Calculated properties

Formula	Space group	Case	Method	Remark	Result
reaction Co(CH2CHCH2)(CO)3* → Co(CH2CHCH2)(CO)2* + CO* on Co/Si-terminated CoSi(100) precovered with 3.8 CO per nm²	-	1.56 nm² of surface per periodic cell	r2SCAN+rVV10//rev-vdW-DF2	the same calculation in rev-vdW-DF2 missed its lab check on clean surfaces' barriers; the barrier may be too high, as the path starts above the reactants' lowest state; an earlier saddle may be higher; the slab's lower magnetic state isn't used	reaction barrier measured from the adsorbed reactant 0.67 eV; energy of the activated complex relative to the reactant in the gas phase -1.88 eV
system of two uncharged Be atoms in free space	-	head-on impact, CM-frame energies, lowest electronic state obtained	scalar-relativistic LDA	not checked against measurements	turning-point distance for a collision energy of 1000 eV 0.1265 Å; turning-point distance for a collision energy of 3000 eV 0.0567 Å
diamond cubic Si	Fd-3m	Sn on Si's site next to interstitial Si, charge +1, spin 1/2, about Cs symmetry, nucleus: Si with 4 Si at 2.35 to 2.44 Å and 1 Sn at 2.68 Å, 2.43 Å from the atom with the most spin, mean of 2 alike	PBEsol on HSE06 geometries	this charge is never the stable one	spin density integrated over the atom's Voronoi cell 0.033 electrons
the gas-phase dissociative ionization e⁻ + WO2Me → W(O)Me⁺ + O + 2 e⁻	-	-	ωB97M-V//ωB97X-D3(BJ)	not checked against measurements	thermochemical threshold Eth(0 K) 14.88 eV
cassiterite (SnO2)	-	La-on-Sn substitution (LaSn)	r2SCAN with HSE06 band edges	a further charge may be stable; this method missed its lab check	highest stable charge state 0.00 e; lowest value of q among the stable charge states -1 e
interstitial hydrogen in amorphous indium gallium zinc oxide (In:Ga:Zn = 1:1:4)	-	simulation cell of 156 atoms, sample ID 2, Fermi level at the conduction band bottom, energies vs. ½H2	HSE06	a learned potential made the glass; the activation energy is too high, to judge by measurements	ΔEf(min) + ΔEm(long-range) for charge state +1 0.14 eV
rutile-type TiO2 with 1 Al on the Ti sublattice and 1 F on the O sublattice per 8-formula-unit cell	-	most stable structure found, P1 symmetry, (110) film epitaxially constrained to SnO2, axes referred to ideal rutile with a ≤ b	r2SCAN+rVV10	this method missed its lab check; the cell is polar, so this may be a frozen ferroelectric's response; r2SCAN+rVV10 missed a lab check of how strain shifts anatase's soft mode; undoped rutile TiO2 comes out much too soft	wavenumber of the soft transverse optical phonon polarised along a 72 1/cm; soft-mode frequency (E ∥ b) 72 1/cm; frequency of the c-polarised soft phonon 229 1/cm; soft-mode dielectric strength normalised to the sum over all polar phonons (E ∥ a) 0.28; relative weight of the soft mode in the phonon part of the permittivity (E ∥ b) 0.25; soft-mode dielectric strength normalised to the sum over all polar phonons (E ∥ c) 0.13
α-cristobalite SiO2(101) surface with 4.9 single silanol groups per nm²	-	band of the Mo-C stretch of C bonded to Mo and O (mixed with the skeletal bend at C bonded to Mo and O; the higher in wavenumber of 2 such; one mode per cell) at the reacting site after the step Mo(CO)6 → Mo(CO)5* + CO, cell covering 1.6 square nanometres	PBEsol	not checked against measurements; the product may have lower forms; rough, from few k-points	infrared band strength per cell, summed over the two in-plane axes 8.9 km/mol
gas-phase dissociative ionization e⁻ + GaMe2(GeH3) → GaMe2⁺ + GeH3 + 2 e⁻	-	-	ωB97M-V//ωB97X-D3(BJ)	not checked against measurements	thermochemical threshold Eth(0 K) 8.73 eV
gaseous GeBr2I⁺	-	singlet, cation of: dibromoiodogermyl radical	ωB97X-D3(BJ)	-	net Hirshfeld charge on the Ge atom 0.48 e; Hirshfeld atomic charge of each Br 0.13 e; net Hirshfeld charge on the I atom 0.26 e
gas-phase reaction GeI3 → GeI2 + I	-	-	ωB97M-V//PBE0-D3(BJ)	-	bond-breaking enthalpy at 298 K 89.9 kJ mol⁻¹; Gibbs energy change on reaction at 298 K and 1 bar 53 kJ mol⁻¹; Gibbs energy change on reaction at 500 K and 1 bar 26 kJ mol⁻¹; Gibbs energy change on reaction at 700 K and 1 bar -1 kJ mol⁻¹
2×1-reconstructed Si(001) with a single atomic layer of Ge at the surface, otherwise H-saturated	-	reaction Cl* + H* → HCl(g) (recombinative desorption; both atoms leave one Ge atom) with both atoms from the first of two neighbouring top atoms that aren't dimerised (GeH-Cl and GeH-H), cell cross-section 2.36 nm² parallel to the surface	ωB97M-V//r2SCAN+rVV10 with a CCSD(T) cluster correction	r2SCAN+rVV10 missed its lab check on barriers	activation energy barrier (Ea) 2.13 eV; backward barrier from the adsorbed products 0.70 eV
vdW stack of 4 MoS2 monolayers in AbA/CaC/AbA/BcB registry	-	atomic planes listed from the bottom, A/B/C for anions and a/b/c for cations	LDA	not checked against measurements	⟨φ⟩_2 − ⟨φ⟩_1 (layer averages of the electrostatic potential at the atoms, numbered from the lowest layer) 94.8 mV; ⟨φ⟩_3 − ⟨φ⟩_2 (layer averages of the electrostatic potential at the atoms, numbered from the lowest layer) -81.3 mV; ⟨φ⟩_4 − ⟨φ⟩_3 (layer averages of the electrostatic potential at the atoms, numbered from the lowest layer) -96.3 mV
W(110) (clean surface)	-	MoO2Cl2 adsorbed on a full inhibitor layer of acetylacetone (enol) (bound by Hacac → C5H7O2* + ½ H2; 2.7 per nm²), cell footprint 1.48 nm²	transition-state theory on optB88-vdW//r2SCAN+rVV10	not checked against measurements; it binds more strongly between the inhibitors; with estimated vibrations	Arrhenius activation energy for molecular desorption (400 °C) 0.54 eV; log10 of the first-order rate constant for molecular desorption in s⁻¹ at 250 °C 11.2; log10 of the first-order rate constant for molecular desorption in s⁻¹ at 400 °C 12.4; log10 of the first-order rate constant for molecular desorption in s⁻¹ at 550 °C 13.1
β-Si3N4(0001) with 6.0 NH2 and 6.0 NH per nm²	-	band of the scissor of NH2 bonded to Si (5 modes per cell) at the reacting site before the step N-H* + Hf(NEtMe)4 → N-Hf(NEtMe)3* + HNEtMe, 1.5 nm² cell	PBEsol	not checked against measurements; rough, from few k-points	infrared band strength per cell, summed over the two in-plane axes 49 km/mol
monoclinic ZrO2	-	Sb-on-Zr substitution (SbZr), charge 0, spin 1/2, about C1 symmetry, nucleus: Sb with 6 O at 2.01 to 2.30 Å, part of the defect and with the most spin	HSE06	this charge is never the stable one	f-orbital spin population in the atom's PAW sphere 0.002 electrons
an isolated pair of neutral Zn atoms	-	lowest electronic state found, relative to the separate atoms	scalar-relativistic Hartree-Fock	not checked against measurements	interaction energy at a separation of 2 Å 2.591 eV; interaction energy at a separation of 2.2 Å 1.507 eV; interaction energy at a separation of 2.4 Å 0.933 eV; interaction energy at a separation of 2.6 Å 0.615 eV; interaction energy at a separation of 2.8 Å 0.402 eV
conversion of Al(CH3CH(CH2)CH3)3* and IrCl(CO)3* into Al(CH3CH(CH2)CH3)3Cl* and Ir(CO)3* on aluminum/iridium-terminated IrAl(110)	-	-	r2SCAN+rVV10//rev-vdW-DF2	this method puts whole depositions too far uphill; a bond is so stretched that an adsorbate may be little more than its pieces	energy change of the surface reaction, each species adsorbed on its own -0.30 eV
Mo(110)-(2×1)-O (θ = 1/2, 3-fold hollow sites)	-	reacted SiH3(NiPr2) (split into C6H16NSi (on O) and H (on Mo)), 0.89 nm⁻² coverage	r2SCAN on r2SCAN+rVV10 geometries	other products may be lower	work function after adsorption 4.17 eV
interstitial C at the coincidence interface of C54 TiSi2(001) with Ta-terminated WC-type TaN(0001)	-	most stable interstitial site, one solute atom per 1.38 nm², matched at 7:19 surface cells, rotated by 4.2°, TaN strained by -1.2% and -1.8%, with a the shortest axis and c the longest	r²SCAN	not checked against measurements; an idealized interface, with no sites tried inside the TaN; the host has moments that may be an artifact	segregation energy referenced to an interstitial site in bulk TiSi2 (negative values favor segregation) -2.18 eV
aqueous [Fe(C7H3NO4)(H2O)3]⁺	-	distorted octahedral, sextet, ligand bound by 2 carboxyl O and 1 ring N; ligand, in any protonation state: dipicolinate	B3LYP-D4/C-PCM with no outer waters	-	bond distance d(O–H) for the H with the most positive atomic charge 0.973 Å; zero-point vibrational energy 446.8 kJ mol⁻¹; coordination number of Fe 6
strontium- and hafnium-codoped wurtzite GaN, with 12.5% and 12.5% of cation sites occupied, respectively	-	zero pressure, one Ga36Sr6Hf6N48 SQS	r2SCAN+rVV10	not checked against measurements	a lattice parameter 3.329 Å; unit-cell edge c 5.311 Å
methylated silica glass (SiCOH) with equal numbers of methyl groups and Si atoms (simulation cell Si22C22O33H66)	-	reaction Si-O + H2 → Si-H + H-O of one molecule with one Si-O bond, at one 1.64 Å bond picked as typical, with the attacked Si bonded to 2 O and 2 C, and the leaving O to 2 Si at an angle of 149° to the bond, before the molecule comes	r2SCAN+rVV10	the glass is a bond-switching model	Bader atomic charge Q of the attacked silicon centre 3.04 e; AIM charge on the departing oxygen atom -1.65 e
splitting of chemisorbed SiCl3F into adsorbed SiCl2F and a chlorine adatom on Si-terminated WSi2(112) with the tetragonal structure	-	-	r2SCAN+rVV10//rev-vdW-DF2	not checked against measurements	energy change of the surface reaction, each species adsorbed on its own -1.51 eV